DFT results

At the r2SCAN on HSE06 geometries level, the (Ga(Zn) + V(Zn)) complex in monoclinic InGaZnO4 (P2/m) (Ga and Zn ordered in rows, charge 0, spin 1/2, about Cs symmetry, nucleus: In with 6 O at 2.14 to 2.22 Å, 3.98 Å from the atom with the most spin) (remark: this charge is never the stable one; the isotropic part lacks core polarization) shows an isotropic part of the ¹¹⁵In hyperfine interaction of -16.4 MHz and a ¹¹⁵In anisotropic HF coupling A_aniso (A∥ = A_iso + 2A_aniso) of -0.18 MHz.
At the HSE06 on r2SCAN geometries level, an O atom (bonded to 2 In and 2 Zn at 1.96 to 2.18 Å) in amorphous oxide with a metal composition of In:Ga:Zn = 3:1:2 (pristine, quenched model 4) (remark: such values missed their lab check; a learned potential made the glass) shows a ¹⁷O QCC (C_Q) of 1.91 MHz.